HSEsol predicts that Cs2PdCl4 (P4/mmm) has a heat of formation of -1.60 eV/atom. r²SCAN predicts that hexagonal intermetallic PaIrAl (P-62m) has a heat of formation of -0.96 eV/atom. r²SCAN gives YPtP (P63/mmc) a heat of formation of -1.52 eV/atom. r²SCAN predicts that VCoB (Cmcm) has a heat of formation of -0.54 eV/atom. r2SCAN+U predicts that heterogenite-3R (CoHO2) has a heat of formation of -1.19 eV/atom. PBE predicts that monoclinic Be3Cd2P10Si5 (C2) has a heat of formation of -0.27 eV/atom. HSEsol gives orthorhombic Cs3Li3Se2Te (Pmmn) a heat of formation of -1.28 eV/atom. r²SCAN predicts that rhombohedral sodium gallium oxide (NaGaO2) (R-3m) has a heat of formation of -2.04 eV/atom. r²SCAN gives tetragonal nickel cobalt selenide (NiCoSe2) (P-4m2) a heat of formation of -0.27 eV/atom. HSE06 gives tetragonal beryllium indium sulfide (BeIn2S4) (I-42m) a heat of formation of -0.82 eV/atom. rev-vdW-DF2 gives tetragonal Cl3MoN (P4_2nm) a heat of formation of -0.77 eV/atom. PBE gives tetragonal Cr2OS2 (P4/mmm) a heat of formation of -1.01 eV/atom. r²SCAN predicts that tetragonal intermetallic Pt2ZnGa3 (P-4m2) has a heat of formation of -0.58 eV/atom. r2SCAN+U gives Fe2Si2O5(OH)4 (P1) a heat of formation of -1.96 eV/atom. r2SCAN+D4 predicts that triclinic Cl2H2P (P1) has a heat of formation of -0.47 eV/atom. r²SCAN gives orthorhombic intermetallic Y2Pt5Au (Pbam) a heat of formation of -1.03 eV/atom. r2SCAN+rVV10 predicts that Na2PtO2 (Immm) has a heat of formation of -1.26 eV/atom. r2SCAN+rVV10 predicts that SrEuS2 (R-3m) has a heat of formation of -2.48 eV/atom. r2SCAN+U gives hexagonal CoF3He (P-6) a heat of formation of -1.67 eV/atom. r2SCAN+U gives tetragonal ruthenium vanadium oxide (RuVO4) (I4_1md) a heat of formation of -1.86 eV/atom. r²SCAN predicts that monoclinic As2Mn2OSr2 (P2_1/m) has a heat of formation of -1.46 eV/atom. PBE gives hexagonal intermetallic TiVNi2Ga2 (P6_3/mmc) a heat of formation of -0.39 eV/atom. optB86b-vdW gives trigonal Ca3GeI5In (P3m1) a heat of formation of -1.27 eV/atom. r2SCAN+U+rVV10 gives monoclinic Cl2MoPo (C2/m) a heat of formation of -0.84 eV/atom.